Ac4N2Se2O [Cm]; DFT-PBEsol; average distance from O to its 5 nearest neighbors 2.926 Å; average distance from Se to its 5 nearest neighbors 3.256 Å